Computed values

1. Th2CoAu3 [P-6m2]: GGA-PBEsol DOS within ~0.2 eV of E_F 1.132 states/eV per atom, spin polarisation near the Fermi level -31.81 %, maximum site-projected spin moment 1.103 μB
2. Li6AsO5Cl [F-43m], +0.75% biaxial strain in the (001) plane: GGA-PBEsol volume per atom 11.4 Å3/atom